{"compound": "beta1-potassium hexafluorouranate(IV)", "system": "(10-10) facet, 22.7 Å thick layer", "method": "DFT-PBEsol", "surface energy [J/m2]": 0.29}
{"compound": "Rh5Al", "space_group": "P4/mmm", "system": "(101) surface, 10.6 Å film", "method": "MS-PBEl", "remark": "doubtful: it includes the strain energy of another functional's geometry", "surface energy [J/m2]": 2.37}